Simulation summary

Within DFT (r2SCAN), TaTiNb5Pd in Immm, orthorhombic (uniaxial [100] strain of +1.2%) is found to have a distance from palladium to the furthest atom in its first coordination sphere of 2.826 angstrom and a strain averaged over the two transverse directions of -0.465 %.